With r2SCAN meta-GGA, we obtain for the (110) facet of Zr4CoAg [P4/mmm] (9.0 Å thick) a density of states within about 0.2 eV of the Fermi level of 0.930 states/eV per atom, a spin polarisation near the Fermi level of 11.80 % and a largest spin moment on one atom of 1.163 μB.